DD-PBE0 on HSE06 geometries predicts that vanadium on the silicon site in alpha-quartz SiO2 (charge 0, spin 1/2, about C2 symmetry, nucleus: V with 4 O at 1.76 to 1.77 Å, part of the defect and with the most spin) (remark: transition-metal guests' couplings missed their lab check; the orbital term is left out, and may be large) has a dipolar ⁵¹V hyperfine coupling T (A∥ = a_iso + 2T) of -100 MHz.